## Pt1 Si1 Y1(201) surface (Pnma, No. 62)
r2SCAN meta-GGA results
WF: 3.53 eV

## Nb3 Ta2(112) surface (I4/mmm, No. 139)
r2SCAN meta-GGA results
WF: 4.10 eV

## ZrRh2Au (P4/mmm), (110) surface
r2SCAN meta-GGA results
WF: 4.28 eV

## Ga2 Rh3 Sc1(010) surface (Cmmm, No. 65)
r2SCAN meta-GGA results
WF: 4.76 eV

## Ge1 In1 Sr2(10-2) surface (P21/m, No. 11)
r2SCAN meta-GGA results
WF: 2.76 eV

## Pu2 Tl3(107) surface (I4/mmm, No. 139)
r2SCAN meta-GGA results
WF: 3.51 eV

## Fe8Ga (R-3), (01-12) surface
r2SCAN meta-GGA results
WF: 4.14 eV

## Cu2 Sc2 Si3(010) surface (Cmcm, No. 63)
r2SCAN meta-GGA results
WF: 4.58 eV

## D022 niobium trialuminide(112) surface
r2SCAN meta-GGA results
WF: 4.31 eV

## Ce1 Co2 Si2(102) surface (I4/mmm, No. 139)
r2SCAN meta-GGA results
WF: 4.17 eV

## Nb7Zn6 (R-3m), (01-12) surface
r2SCAN meta-GGA results
WF: 4.23 eV

## Bi3 Sr1(111) surface (Pm-3m, No. 221)
DFT (PBEsol) results
WF: 3.76 eV

## Au2 Ba1 Pd3(221) surface (Cmmm, No. 65)
r2SCAN meta-GGA results
WF: 3.75 eV

## Al1 Pt1 Zr4(111) surface (I422, No. 97)
r2SCAN meta-GGA results
WF: 3.87 eV

## B2 Ni1 W2(010) surface (Immm, No. 71), spin-unpolarized
r2SCAN meta-GGA results
WF: 5.13 eV

## Heusler CeAu2In(211) surface
DFT (PBEsol) results
WF: 3.58 eV

## Mg1 Ni2 P1(001) surface (Pnma, No. 62), spin-unpolarized
r2SCAN meta-GGA results
WF: 4.29 eV

## Fe1 Ir1 Mg1(101) surface (Imma, No. 74)
r2SCAN meta-GGA results
WF: 3.42 eV

## Ag1 Sc2 Zr1(311) surface (Fm-3m, No. 225)
r2SCAN meta-GGA results
WF: 3.20 eV

## cubic antiperovskite MgNi3C(110) surface
r2SCAN meta-GGA results
WF: 4.43 eV

## PrMgGe (P4/nmm), (112) surface
r2SCAN meta-GGA results
WF: 3.35 eV

## Al4 Nb2 Zr1(301) surface (I4/mmm, No. 139)
r2SCAN meta-GGA results
WF: 3.90 eV

## YRh2Ge2 (I4/mmm), (001) surface
r2SCAN meta-GGA results
WF: 2.86 eV

## Cr3Si-type Nb3Os(321) surface
DFT (PBEsol) results
WF: 3.93 eV

## Co2 Ge1 V1(111) surface (Fm-3m, No. 225)
r2SCAN meta-GGA results
WF: 4.82 eV

## Ge2 Hf1 Zn1(112) surface (P4/nmm, No. 129)
r2SCAN meta-GGA results
WF: 4.47 eV

## MoZnAl2 (I4/mmm), (100) surface
r2SCAN meta-GGA results
WF: 4.38 eV

## FeNi4Zn3 (P4/mmm), (104) surface
r2SCAN meta-GGA results
WF: 4.87 eV

## Ir3 Sm5(100) surface (P4/ncc, No. 130)
r2SCAN meta-GGA results
WF: 3.08 eV

## C2 Hf1 Ta2(010) surface (Immm, No. 71)
DFT (PBEsol) results
WF: 3.96 eV

## Ge1 Si1 Te3(10-12) surface (P-31m, No. 162)
r²SCAN+rVV10 results
WF: 4.84 eV

## B1 Mo1 Tc2(021) surface (Cmcm, No. 63)
r2SCAN meta-GGA results
WF: 4.62 eV